Simulation summary

- layered h-AlN (constrained flat) doped with 4.17 cat.% Mg and with O on 4.17% of the anion sites, zero stress, one Al46Mg2N46O2 special quasirandom structure (SQS): r2SCAN+rVV10 (remark: not checked against measurements) energy relative to the wurtzite-type (B4) structure 193.8 meV per formula unit
- asymmetric 48° grain boundary (0 -1 0)/(3 -2 0) in δ-Ni2Si: PBEsol + Landauer transport (remark: the same calculation in r2SCAN missed its lab check on pure metals' clean boundaries; may depend on the cell's size; may not be converged) area-normalized resistance 1.65 fΩ m², average probability that an electron coming from the (0 -1 0) grain is reflected 51.3 %, average probability that an electron coming from the (3 -2 0) grain is reflected 53.1 %, conductance per area from the Landauer formula 0.3163 ×10¹⁵ S/m²
- ferroelectric orthorhombic hafnium dioxide, silver in an interstitial position: HSE (remark: this charge state isn't settled) closest silver–oxygen distance, charge state -3 2.31 Å
- aluminium (Al) (Fm-3m), substitutional bismuth: r2SCAN + defect scattering theory Δρ_0/c in the dilute limit 1.54 μΩ cm per at.%
- dried a-SiO2 slab with a free OH coverage of 1.4 nm⁻² and strained Si exposed at the surface, C atom (bonded to 3 C) of intact adsorbed benzaldehyde, θ = 0.69 nm⁻²: r2SCAN ΔSCF on r2SCAN+rVV10 geometries (remark: its lab check passed, but had no case like this; one small patch, and a learned potential made the glass; the surface is metastable, as it has a lower form; at best metastable, as a reacted form is lower) C 1s BE (vs. E_vac of the adsorbate-free surface, one-point calibration to experiment) 291.61 eV
- H2O impurity (one molecule, intact or as two OH) in amorphous 2:3:1 In-Ga-Zn oxide: DD-PBE0 (remark: a learned potential made the glass; not checked against measurements, and a related check on crystals missed) standard deviation over sites beside voids of the energy as two hydroxyls less that as the whole molecule 0.35 eV
- intermediate of the gas-phase ligand exchange Rh(acac)(cod) + BH3 → RhH(cod) + BH2OC(CH3)(CHC(CH3)(O)), singlet, with both the old and the new bonds; acac: acetylacetonate, cod: 1,5-cyclooctadiene: ωB97X-D3(BJ) S_rel (298 K, 1 bar, separated reactants as zero) -144.7 J/(mol K), Rh–B bond length (additional bond between the reactants) 2.27 Å, Mayer bond order of the extra rhodium–boron bond connecting the two reactant fragments 0.20, Rh–H bond length (additional bond between the reactants) 1.90 Å, Mayer bond order of the extra rhodium–hydrogen bond connecting the two reactant fragments 0.20, overall charge on the first reactant's atoms by Hirshfeld (stockholder) partitioning 0.26 e
- C2H2/α-Al2O3(0001) adsorption system, bare surface, adsorbed as the whole molecule, 0.73 per square nanometre: r2SCAN+rVV10 in VASP E_ads (negative for stable adsorption) -1.10 eV
- CHCO* on Ru(10-15): rev-vdW-DF2 (remark: this method missed its lab check) formation energy w.r.t. CH4(g) + H2O(g) + H2(g) 1.77 eV
- zinc-blende indium monophosphide (F-43m), copper in an interstitial position, in the energetically most favorable arrangement on its migration route: r²SCAN (remark: this method missed its lab check) relaxation volume of the defect with charge +1, electron chemical potential at the VBM 9.1 Å^3, defect relaxation volume in charge state +1 at E_F = E_CBM 22.8 Å^3
- (10-10) face of GaN with no preadsorbed species, etch step CF4(g) → CF3 (on 1 Ga and 1 N) + F (on 1 Ga) (CF4 breaking its C-F bond), 0.99 nm² supercell: r2SCAN+rVV10 fluorine–carbon separation in the transition state for the bond that breaks 1.92 Å, lower bound on the magnitude of the TS imaginary frequency 288 cm-1
- β-Si3N4 (P63/m), As on Si's site, charge +1, no free-carrier scattering, 1e20 defects/cm³, averaged over directions: HSE06 (partly with r2SCAN force constants) + T-matrix and Boltzmann transport (remark: the same calculation in r2SCAN missed its lab check on dopants that give free carriers; the defect's scattering is probably a little low; this method makes the pure crystal's conductivity far too high) lattice thermal conductivity at 300 K with defect scattering from force-constant changes only 191 W/m-K
- cubic yttrium(III) oxide (Ia-3), substitutional vanadium impurity at the yttrium site, Wyckoff position 24d, 6 O neighbors, mean distance 2.28 Å, chemical potentials referenced to the elemental phases (Δμ_i = 0): r2SCAN with HSE06 band edges (remark: not checked against measurements) defect formation energy E^f for a mid-gap Fermi level 3.82 eV, most stable charge state with the Fermi level at midgap 1 e
- B at the Σ = 9 (221)[1-10] symmetric tilt grain boundary in bcc Mo, interstitial dopant, areal concentration 1.12×10¹⁸ m⁻²: PBEsol + Landauer transport (remark: the same calculation in r2SCAN missed its lab check on pure metals' clean boundaries; may not be converged) solute-induced increase in specific grain boundary resistance 0.038 fΩ m², area-normalized resistance 0.884 fΩ m², mean probability of electron backscattering at the interface 52.3 %, conductance per area from the Landauer formula 0.5914 ×10¹⁵ S/m²
- PdF4⁻(g) → PdF3⁻(g) + F(g): ωB97M-V//ωB97X-D3(BJ) (remark: not checked against measurements) dissociation energy D_0 2.93 eV
- gas-phase dissociative electron attachment e⁻ + SiMe3(OH) → SiMe2(OH) + CH3⁻: B2GP-PLYP-D3(BJ)//ωB97X-D3(BJ) (remark: not checked against measurements) thermochemical threshold at 0 K 3.93 eV
- the reaction SiFI* → SiI* + F* on Si-terminated C54-TiSi2(111): harmonic transition-state theory on optB88-vdW//rev-vdW-DF2 (remark: the same calculation in rev-vdW-DF2 missed its lab check on barriers) log10 of the forward rate coefficient in s⁻¹ at 200 °C 4.1, log10 of the forward rate coefficient in s⁻¹ at 300 °C 5.6, log10 of the forward rate coefficient in s⁻¹ at 400 °C 6.6, log10 of the site-normalized backward rate constant in s⁻¹ at unit coverages, 300 °C 8.3
- aqueous reaction of water with the GeTe model cluster GeH2(OH)-TeGeH3 that breaks the Ge–Te bond, direct pathway with no adduct intermediate, in pure water, 3 extra water molecules treated explicitly: PBE0-D3(BJ)/SMD//B3LYP-D4 (remark: this method missed its lab check) reactant-complex free energy at 25 °C, referenced to the free reactants 8.5 kJ mol⁻¹, Gibbs free energy of the transition state (Ge–O formation, Ge–Te cleavage and H transfer) relative to the separated reactants at 25 °C 60.8 kJ mol⁻¹, ΔG of the product complex vs. separated reactants (25 °C) 47.3 kJ mol⁻¹
- otherwise hydrogen-terminated Si(001) 2x1 surface with rebonded SB-type steps, reaction SiH2(g) → SiH2* (addition to dangling bonds; the Si atom bridges the two sites) at two neighbouring rebonded atoms at a step's foot (bare Si and bare Si), surface cell area 4.73 nm²: r2SCAN+rVV10 (remark: this method missed its lab check on barriers; no saddle was found) energy barrier measured from the start of the path 0.00 eV
- gaseous Zn(OH)(acac), name: (acetylacetonato)(hydroxo)zinc: ωB97M-V//ωB97X-D3(BJ) ΔE_relax (cation, neutral geometry → cation geometry) -0.39 eV
- prereaction complex for the ligand exchange SiH2Cl2(g) + AlI3(g) → SiHCl2I(g) + AlHI2(g), singlet state: ωB97X-D3(BJ) distance between the Si and H atoms whose bond is broken in the reaction 1.47 Å, Mayer bond order for the silicon–hydrogen bond that undergoes cleavage in the reaction 0.94, distance between the Al and I atoms whose bond is broken in the reaction 2.47 Å, Mayer bond order for the aluminum–iodine bond that undergoes cleavage in the reaction 1.13, Si–I distance (bond formed in the reaction) 3.60 Å, Mayer bond order of the new Si–I bond made by the reaction 0.09
- wurtzite AlN with 33.3% In on the cation sublattice, (0001) film, ε_xx = ε_yy = +3%, single SQS cell (Al32In16N48): GGA-PBEsol (remark: not checked against measurements) static dielectric constant in the c-plane, strain-clamped 10.48, static k value along c at fixed strain 12.04
- perovskite modification of LaAlO3, pseudomorphic (001) layer, biaxial strain ε_∥ = +2%, Imma: LDA (remark: not checked against measurements) strain energy E_strain relative to the zero-stress cell 43.8 meV per formula unit, mean of the two in-plane principal stresses (tension taken as positive) 6.7 GPa
- the aqueous cleavage of the Si-O bond of Si(OH)2F-OSi(OH)3 (a cluster model of SiO2) by OH⁻, 4 further explicit waters, etchant at 1 mol/L, associative path: ωB97M-V/SMD//B3LYP-D4 (remark: this method missed its lab check) gas-phase electronic energy component of the Gibbs free energy of activation at 25 °C 74.9 kJ mol⁻¹, ΔΔG‡_solv (continuum model, 25 °C) -36.4 kJ mol⁻¹, contribution of the zero-point energy change to the free energy of activation at 25 °C -4.1 kJ mol⁻¹, thermal contribution to the activation enthalpy (excluding zero-point energy) at 25 °C -0.3 kJ mol⁻¹, entropic contribution (−TΔS‡) to the Gibbs free energy of activation at 25 °C 1.9 kJ mol⁻¹
- ordered Si0.5Ge0.5 (F-43m), PKA on the Ge sublattice, E_PKA = 17.2 eV, one run, T = 0 K, 144 atoms, CN = 4 (Si), initial velocity along [0.32 -0.48 1], 26° off the PKA→bonded neighbor vector, impact parameter b = 1.1 Å to Si 2.2 Å ahead: r2SCAN molecular dynamics recoil atom kinetic energy after 6.35 fs 15.78 eV, recoil atom kinetic energy after 8.08 fs 14.83 eV, recoil atom kinetic energy after 11.75 fs 12.17 eV, recoil atom kinetic energy after 18.13 fs 7.88 eV, recoil atom kinetic energy after 27.59 fs 5.49 eV, recoil atom kinetic energy after 40.4 fs 4.22 eV
- bare amorphous InGaZnO4, F atom (bonded to Mo, and to Zn of the surface) of intact adsorbed MoF6, coverage 0.86 per nm²: HSE06 ΔSCF on r2SCAN+rVV10 geometries (remark: not checked against measurements; one small patch, and a learned potential made the glass; partly dissociated, with a bond stretched by over 18%; a bond of the surface opens) E_B(F 1s) − E_B(F 1s, F bonded to Mo in MoF6 gas) -2.25 eV
- amorphous ternary oxide containing indium and zinc in a mole ratio of 5 to 1, O atom (bonded to 3 In; 2.98 Å from the defect) at an O vacancy holding one H (charge -1; as H on metal; the missing O was bonded to 3 In; nearest metals In at 1.9 Å, In at 2.0 Å, In at 2.4 Å, In at 2.7 Å and Zn at 4.0 Å): LAK on r2SCAN geometries (remark: such values missed their lab check; a learned potential made the glass; the structure isn't a minimum in HSE06; it may ionize in a larger cell; metals trap two of the electrons, and in HSE06 such forms are almost never as stable as charge +1; the sign means little, as η is near 1) ¹⁷O QCC (C_Q) -3.93 MHz
- gaseous NH2: ωB97M-V//ωB97X-D3(BJ) ground-state spin multiplicity 2
- gaseous S(OH), name: hydroxosulfur: ωB97X-D3(BJ) Hirshfeld charge on S -0.01 e, Hirshfeld charge of the hydroxo ligand 0.01 e, Hirshfeld ρ_s(S) 0.81, Hirshfeld fragment spin population ρ_spin of the hydroxo ligand 0.19
- gas-phase reaction HfBr4 + HF → HfFBr3 + HBr: PBE0-D3(BJ) reaction enthalpy change, ΔH_rxn (298 K) -16.8 kJ mol⁻¹, reaction entropy ΔS_r (298 K, 1 bar) 20 J/(mol K)
- the reaction MoONCl* → MoOCl* + N* on Mo/N-terminated β-Mo2N(001): harmonic transition-state theory on rev-vdW-DF2 (remark: this method missed its lab check on barriers) log10 of the forward rate coefficient in s⁻¹ at 200 °C -0.4, log10 of the forward rate coefficient in s⁻¹ at 300 °C 1.9, log10 of the forward rate coefficient in s⁻¹ at 400 °C 3.6, log10 of the site-normalized backward rate constant in s⁻¹ at unit coverages, 300 °C -0.7
- second transition state in the aqueous oxidation of the Si-Si bond of SiH(GeH3)(SiH3)-SiH3 (a cluster model of SiGe) by HO2⁻, 3 further explicit waters, etchant at 1 mol/L, multistep oxidation; at this point: Si-O forms, Si-Si breaks and O-O breaks: ωB97M-V/SMD//B3LYP-D4 bond order (Wiberg) of the Si–Si linkage to the departing fragment 0.62, partial charge on the central Si from IAO population analysis -0.04 e, IAO-derived partial atomic charge on the Si being displaced 0.73 e, Wiberg index of the developing Si···O bond 0.13